Calculated properties

Calculations on a nanosheet of As1 Cu1 F5 [C2/c] (1 layer) with rVV10 (remark: not the ground state) yield an enthalpy of formation of -1.86 eV/atom.

With LDA, we obtain for a nanosheet of S6 Sn1 Ti1 Zr1 [R3] (1 layer) (remark: doubtful) a CBM depth below vacuum of 6.25 eV.